Computed values

interstitial O near the Al$_{2}$O$_{3}$/Ga-terminated GaAs(001) interface, 2.4 Å into the GaAs from interface 2, the lower cation-terminated (001) face of GaAs against Al2O3, bonded to 1 As + 1 Ga at charge 0, bonded to 4 Ga at charge -2, Fermi level at the VBM of GaAs, against O2 molecules; HISS (remark: one site in one model; not checked against measurements); formation energy (charge 0): -1.58 eV
product complex of the gas-phase protolysis Sc(Me-amd)3 + H2O2 → Sc(Me-amd)2(OOH) + HMe-amd, singlet; HMe-amd: N,N'-dimethylacetamidine, Me-amd: N,N'-dimethylacetamidinate; ωB97X-D3(BJ); H-N distance (bond that the reaction forms): 1.03 Å; H-N Mayer bond order (bond that the reaction forms): 0.89
bare monoclinic HfO2(001), surface Hf atom (bonded to 5 O, and to F of the adsorbate; 0.9 Å below the adsorbate-free surface's top heavy atom; one of 2 alike) beside reacted XeF2 (split into Xe (on Hf) and 2 × F (on Hf)), coverage 0.95 per nm²; r2SCAN on r2SCAN+rVV10 geometries (remark: the surface is metastable, as it has a lower form; other products may be lower); Bader charge of Hf (ground state): 2.64 e; Bader charge of Hf (with the core hole, counting its charge): 2.79 e; range of the initial-state Hf 4f7/2 shifts over the like atoms (highest less lowest): 0.09 eV
the aqueous cleavage of the Si-O bond of Si-OH at a corner of the cube Si8O12, whose other corners bear H (a cluster model of SiO2) by H3PO4, 3 further explicit waters, etchant at 1 mol/L, associative path; ωB97M-V/C-PCM//B3LYP-D4 (remark: this method missed its lab check; a structure keeps a stray imaginary mode; the vibrations don't confirm a saddle); Gibbs energy of the second transition state relative to the separated reactants (3 H transfers, 25 °C): 84.3 kJ/mol